Task: estimate the r2SCAN meta-GGA result for TaPd6Cu3 (P21/m, #11).
Answer: electrons per atom (filled shells, Ta 5d) 3.6, band centre from the Fermi level (filled shells, Ta 5d) -3.61 eV, electrons per atom (filled shells, Pd 4d) 9.3, band centre from the Fermi level (filled shells, Pd 4d) -3.22 eV, electrons per atom (filled shells, Cu 3d) 9.8 and band centre from the Fermi level (filled shells, Cu 3d) -2.21 eV

Q: What does r2SCAN+rVV10 give for PtIrTe3 (R-3m, #166)?
A: The electrons per atom (filled shells, Te 5p) is 4.0 and the band centre from the Fermi level (filled shells, Te 5p) is -3.53 eV.

Q: What does r2SCAN meta-GGA give for Rb2PbIn2O6 (C2/m)?
A: The electrons per atom (filled shells, In 5s) is 0.6, the band centre from the valence band top (filled shells, In 5s) is -3.95 eV, the electrons per atom (filled shells, In 5p) is 0.7, the band centre from the valence band top (filled shells, In 5p) is -2.27 eV, the electrons per atom (filled shells, O 2p) is 5.0 and the band centre from the valence band top (filled shells, O 2p) is -1.38 eV.

Task: estimate the r2SCAN+U+rVV10 result for KFe2Br8 (C2/m).
Answer: electrons per atom (filled shells, K 3p) 6.0, band centre from the valence band top (filled shells, K 3p) -11.98 eV, electrons per atom (filled shells, Fe 3d) 6.0, band centre from the valence band top (filled shells, Fe 3d) -5.34 eV, electrons per atom (filled shells, Br 4p) 5.4 and band centre from the valence band top (filled shells, Br 4p) -1.41 eV

Task: estimate the r2SCAN meta-GGA result for Mg5Ru (C2/m, #12).
Answer: electrons per atom (filled shells, Ru 4d) 8.2 and band centre from the Fermi level (filled shells, Ru 4d) -1.43 eV

Q: What does r2SCAN meta-GGA give for Ca3Ga8 (Immm, #71)?
A: The electrons per atom (filled shells, Ga 4s) is 1.1, the band centre from the Fermi level (filled shells, Ga 4s) is -6.78 eV, the electrons per atom (filled shells, Ga 4p) is 2.5 and the band centre from the Fermi level (filled shells, Ga 4p) is -3.03 eV.

Q: What does r2SCAN+rVV10 give for CsAgThS3 (Cmcm, #63)?
A: The electrons per atom (filled shells, Cs 5p) is 6.0, the band centre from the valence band top (filled shells, Cs 5p) is -7.57 eV, the electrons per atom (filled shells, Ag 4d) is 9.8, the band centre from the valence band top (filled shells, Ag 4d) is -3.34 eV, the electrons per atom (filled shells, Th 6d) is 2.3 and the electrons per atom (filled shells, Th 5f) is 0.7.

Q: What does r2SCAN+rVV10 give for C13H16N4O4S (P-1)?
A: The electrons per atom (filled shells, N 2p) is 3.2, the band centre from the valence band top (filled shells, N 2p) is -6.17 eV, the electrons per atom (filled shells, S 3p) is 4.4 and the band centre from the valence band top (filled shells, S 3p) is -1.43 eV.

Q: What does r2SCAN meta-GGA give for Ba2La2MgTi3O12 (P-3, #147)?
A: The electrons per atom (filled shells, Ti 3d) is 2.0, the band centre from the valence band top (filled shells, Ti 3d) is -2.96 eV, the electrons per atom (filled shells, O 2p) is 5.0 and the band centre from the valence band top (filled shells, O 2p) is -1.95 eV.

Task: estimate the r2SCAN+rVV10 result for C2H5N4Cl (P21).
Answer: electrons per atom (filled shells, C 2p) 2.8, band centre from the valence band top (filled shells, C 2p) -4.97 eV, electrons per atom (filled shells, H 1s) 0.6, band centre from the valence band top (filled shells, H 1s) -6.83 eV, electrons per atom (filled shells, N 2p) 3.3 and band centre from the valence band top (filled shells, N 2p) -5.26 eV

Q: What does r2SCAN meta-GGA give for NdGeBO5 (P21/c)?
A: The electrons per atom (filled shells, Nd 5d) is 1.1, the band centre from the valence band top (filled shells, Nd 5d) is -2.75 eV, the electrons per atom (filled shells, Ge 4s) is 0.6, the band centre from the valence band top (filled shells, Ge 4s) is -7.63 eV, the electrons per atom (filled shells, Ge 4p) is 1.0 and the band centre from the valence band top (filled shells, Ge 4p) is -4.40 eV.

Q: What does r2SCAN+U give for Co3Sb4O6F6 (R3, #146)?
A: The electrons per atom (filled shells, Co 3d) is 7.1, the band centre from the valence band top (filled shells, Co 3d) is -2.16 eV, the electrons per atom (filled shells, Sb 5s) is 1.5, the band centre from the valence band top (filled shells, Sb 5s) is -6.07 eV, the electrons per atom (filled shells, Sb 5p) is 1.5 and the band centre from the valence band top (filled shells, Sb 5p) is -3.67 eV.

Q: What does r2SCAN+U give for HoMn2O5 (Pbam, #55)?
A: The electrons per atom (filled shells, Ho 5d) is 1.1, the band centre from the valence band top (filled shells, Ho 5d) is -3.73 eV, the electrons per atom (filled shells, Mn 3d) is 4.8, the band centre from the valence band top (filled shells, Mn 3d) is -3.88 eV, the electrons per atom (filled shells, O 2p) is 5.0 and the band centre from the valence band top (filled shells, O 2p) is -3.25 eV.

Q: What does r2SCAN meta-GGA give for Al(SeO4)F (C2/c, #15)?
A: The electrons per atom (filled shells, Al 3p) is 0.7, the band centre from the valence band top (filled shells, Al 3p) is -5.34 eV, the electrons per atom (filled shells, Se 4p) is 1.4, the band centre from the valence band top (filled shells, Se 4p) is -5.76 eV, the electrons per atom (filled shells, O 2p) is 4.9 and the band centre from the valence band top (filled shells, O 2p) is -2.44 eV.

Q: What does r2SCAN meta-GGA give for CrRh8Pt2 (C2/m, #12)?
A: The electrons per atom (filled shells, Cr 3d) is 4.8, the band centre from the Fermi level (filled shells, Cr 3d) is -2.38 eV, the electrons per atom (filled shells, Rh 4d) is 8.2, the band centre from the Fermi level (filled shells, Rh 4d) is -3.03 eV, the electrons per atom (filled shells, Pt 5d) is 8.8 and the band centre from the Fermi level (filled shells, Pt 5d) is -3.83 eV.

Task: estimate the r2SCAN+rVV10 result for C2H10As2N2O4 (C2/c, #15).
Answer: electrons per atom (filled shells, C 2p) 2.9, band centre from the valence band top (filled shells, C 2p) -6.03 eV, electrons per atom (filled shells, H 1s) 0.6, band centre from the valence band top (filled shells, H 1s) -6.77 eV, electrons per atom (filled shells, As 4s) 1.3 and band centre from the valence band top (filled shells, As 4s) -7.05 eV

Task: estimate the r2SCAN+rVV10 result for SbOBr (C2/m, #12).
Answer: electrons per atom (filled shells, Sb 5s) 1.7, band centre from the valence band top (filled shells, Sb 5s) -6.68 eV, electrons per atom (filled shells, Sb 5p) 1.6, band centre from the valence band top (filled shells, Sb 5p) -3.46 eV, electrons per atom (filled shells, O 2p) 5.0 and band centre from the valence band top (filled shells, O 2p) -3.45 eV

Task: estimate the r2SCAN+rVV10 result for C8H2I3NO4Pb (P31, #144).
Answer: electrons per atom (filled shells, O 2p) 4.7, band centre from the valence band top (filled shells, O 2p) -4.03 eV, electrons per atom (filled shells, N 2p) 4.0, band centre from the valence band top (filled shells, N 2p) -5.86 eV, electrons per atom (filled shells, H 1s) 0.5 and band centre from the valence band top (filled shells, H 1s) -7.67 eV

Task: estimate the r2SCAN meta-GGA result for HfCu5Al7 (Imm2, #44).
Answer: electrons per atom (filled shells, Hf 5d) 3.4, band centre from the Fermi level (filled shells, Hf 5d) -2.49 eV, electrons per atom (filled shells, Cu 3d) 9.7, band centre from the Fermi level (filled shells, Cu 3d) -4.27 eV, electrons per atom (filled shells, Al 3p) 2.4 and band centre from the Fermi level (filled shells, Al 3p) -4.41 eV

Q: What does r2SCAN meta-GGA give for AgZn6Ga2 (Immm, #71)?
A: The electrons per atom (filled shells, Ga 4p) is 3.5 and the band centre from the Fermi level (filled shells, Ga 4p) is -3.33 eV.

Q: What does r2SCAN meta-GGA give for Ni3Ir2Pt2 (C2/m, #12)?
A: The electrons per atom (filled shells, Ni 3d) is 8.7, the band centre from the Fermi level (filled shells, Ni 3d) is -2.19 eV, the electrons per atom (filled shells, Ir 5d) is 7.9, the band centre from the Fermi level (filled shells, Ir 5d) is -3.55 eV, the electrons per atom (filled shells, Pt 5d) is 8.9 and the band centre from the Fermi level (filled shells, Pt 5d) is -3.99 eV.

Q: What does r2SCAN meta-GGA give for Cr3Ni2Rh3 (Immm, #71)?
A: The electrons per atom (filled shells, Cr 3d) is 4.9, the band centre from the Fermi level (filled shells, Cr 3d) is -2.05 eV, the electrons per atom (filled shells, Ni 3d) is 8.8, the band centre from the Fermi level (filled shells, Ni 3d) is -1.93 eV, the electrons per atom (filled shells, Rh 4d) is 8.3 and the band centre from the Fermi level (filled shells, Rh 4d) is -3.00 eV.

Task: estimate the r2SCAN meta-GGA result for LaNi6Al6 (Immm, #71).
Answer: electrons per atom (filled shells, Al 3p) 2.3 and band centre from the Fermi level (filled shells, Al 3p) -3.81 eV

Task: estimate the r2SCAN+rVV10 result for C16H12O5Zn (P2/c, #13).
Answer: electrons per atom (filled shells, O 2p) 4.8 and band centre from the valence band top (filled shells, O 2p) -4.22 eV

Task: estimate the r2SCAN meta-GGA result for RbK2PdF5 (P4/mbm, #127).
Answer: electrons per atom (filled shells, Rb 4p) 6.0, band centre from the valence band top (filled shells, Rb 4p) -8.84 eV, electrons per atom (filled shells, K 3p) 6.0, band centre from the valence band top (filled shells, K 3p) -10.89 eV, electrons per atom (filled shells, Pd 4d) 8.4 and band centre from the valence band top (filled shells, Pd 4d) -1.15 eV

Task: estimate the r2SCAN+rVV10 result for Ba6RhAs2Br3 (C2/m, #12).
Answer: electrons per atom (filled shells, As 4p) 5.0, band centre from the valence band top (filled shells, As 4p) -0.37 eV, electrons per atom (filled shells, Br 4p) 5.8 and band centre from the valence band top (filled shells, Br 4p) -4.10 eV

Q: What does r2SCAN meta-GGA give for ScPd3Ga2 (P-3m1)?
A: The electrons per atom (filled shells, Ga 4p) is 2.3 and the band centre from the Fermi level (filled shells, Ga 4p) is -3.54 eV.

Task: estimate the r2SCAN meta-GGA result for Y2Ni3GaGe4 (P-4m2).
Answer: electrons per atom (filled shells, Ga 4p) 2.3, band centre from the Fermi level (filled shells, Ga 4p) -4.85 eV, electrons per atom (filled shells, Ge 4s) 1.3, band centre from the Fermi level (filled shells, Ge 4s) -9.41 eV, electrons per atom (filled shells, Ge 4p) 3.0 and band centre from the Fermi level (filled shells, Ge 4p) -3.85 eV

Task: estimate the r2SCAN meta-GGA result for KCO2N6 (P-1, #2).
Answer: electrons per atom (filled shells, N 2p) 2.9 and band centre from the valence band top (filled shells, N 2p) -4.47 eV

Task: estimate the r2SCAN+rVV10 result for K3HTe (Pm-3m).
Answer: electrons per atom (filled shells, K 3p) 6.0, band centre from the valence band top (filled shells, K 3p) -13.64 eV, electrons per atom (filled shells, H 1s) 1.6, band centre from the valence band top (filled shells, H 1s) -1.29 eV, electrons per atom (filled shells, Te 5s) 1.8 and band centre from the valence band top (filled shells, Te 5s) -8.89 eV

Q: What does r2SCAN meta-GGA give for YAuS2 (Pnma, #62)?
A: The electrons per atom (filled shells, Y 4d) is 1.7, the electrons per atom (filled shells, Au 5d) is 9.5, the band centre from the valence band top (filled shells, Au 5d) is -2.75 eV, the electrons per atom (filled shells, S 3p) is 4.8 and the band centre from the valence band top (filled shells, S 3p) is -2.35 eV.

Task: estimate the r2SCAN meta-GGA result for Cs2In3 (I4/mmm, #139).
Answer: electrons per atom (filled shells, Cs 5p) 5.9, band centre from the Fermi level (filled shells, Cs 5p) -10.62 eV, electrons per atom (filled shells, In 5s) 1.2, band centre from the Fermi level (filled shells, In 5s) -5.19 eV, electrons per atom (filled shells, In 5p) 2.2 and band centre from the Fermi level (filled shells, In 5p) -2.20 eV